| crystal | space group | theory | result |
|---|---|---|---|
| Sr2ZnSn2 | C2/m, no. 12 | DFT (r2SCAN) | color coordinate L* 78; CIE a* -2; b* coordinate in CIELAB colour space -4; chroma C* 4 |
| Ba7Bi3N2 | Cmmm, no. 65 | r2SCAN+rVV10 | calculated band gap 0.00 eV |
| LaRhSb | Pnma, no. 62 | DFT (r2SCAN) | color coordinate L* 71; CIE a* -2; b* coordinate in CIELAB colour space -2; chroma C* 2 |
| ErPdAs | Pnma, no. 62 | DFT (r2SCAN) | reflectance at a wavelength of 450 nm 44 %; reflectance at a wavelength of 550 nm 48 %; reflectance at a wavelength of 633 nm 47 %; reflectance at a wavelength of 650 nm 47 % |